DFT results

Calculations on Fr<sub>3</sub>Ge<sub>2</sub>Cl<sub>7</sub> (space group I4/mmm) with r2SCAN+rVV10 yield an electron density of states mass of 0.96 m_e, an effective density of conduction states at 300 K of 2.4e+19 per cm³, a distance to the next conduction band of 0.00 eV, a hole mass of 0.20 m_e, a hole density of states mass of 0.54 m_e and an effective density of valence states at 300 K of 1e+19 per cm³.

With r²SCAN, we obtain for GaPt<sub>4</sub>Sc<sub>2</sub>Si (space group Amm2) an electrons per atom (filled shells, Sc 3d) of 1.8, a band centre from the Fermi level (filled shells, Sc 3d) of -2.54 eV, an electrons per atom (filled shells, Pt 5d) of 9.0, a band centre from the Fermi level (filled shells, Pt 5d) of -3.67 eV, an electrons per atom (filled shells, Ga 4s) of 1.2 and a band centre from the Fermi level (filled shells, Ga 4s) of -7.23 eV.

With r²SCAN, we obtain for MgScY<sub>2</sub> (space group P4/mmm) a resistivity times mean free path along worst axis of 32.0 ×10⁻¹⁶ Ω m² and a spin polarisation of current of 13 %.

Calculations on Yb (space group Im-3m) with r²SCAN yield a bulk modulus of 22 GPa. Experimentally, Yb (Fm-3m) has a bulk modulus of 13.3 GPa (298 K, isothermal).